[DFT-PBE] Si3Ge5 (P-42m), neutral Si vacancy (site 1 of 2), under -1% of biaxial strain in the (001) plane, 32-atom cell: mean outward shift of the defect site's first shell of neighbours = -0.280 Å, largest shift of a host atom = 0.364 Å
[DFT-PBE] ZrHfPb2O6 (R3m), neutral V_Pb center (site 2 of 2), 30-atom cell: mean outward shift of the defect site's first shell of neighbours = 0.160 Å, largest shift of a host atom = 0.161 Å
[DFT-PBEsol] CuLiO2 (C2/m): shortest distance between two atoms = 1.833 Å
[DFT (r2SCAN)] InAlNSb (P3m1), neutral In-on-Sb antisite, 36-atom cell, from the pure elements: formation energy = 0.77 eV
[DFT (LDA)] Mn2Sb (dimanganese antimonide) (P4/nmm), (100) face, 7.7 Å film (remark: not the ground state; doubtful: the cells may differ in a second way, such as a distortion that only some of them made, so their differences needn't come from the stated change): density of states within about 0.2 eV of the Fermi level = 0.933 states/eV per atom, spin polarisation near the Fermi level = -13.16 %, largest spin moment on one atom = 3.396 μB
[DFT-PBE] ilmenite-type sodium bismuthate(V), Mg_Na center, 1 in 6: lattice constant a = 5.690 Å, lattice constant c = 15.76 Å, mean distance from the doped site to its 6 nearest neighbours = 2.207 Å, change in volume per atom = -2.584 %
[DFT-PBEsol] HfZr3O8 (Pmm2), F substituting for O (site 6 of 6), 1 in 16: calculated widest gap near the Fermi level = 3.891 eV, calculated gap between filled and empty levels = 0.000 eV
[r2SCAN+D3(BJ)] InAl3P2Sb2 (P1), neutral P_Sb center (next to 4 Al), 32-atom cell, from the pure elements (remark: doubtful: it includes the strain energy of another functional's geometry): formation energy = -0.37 eV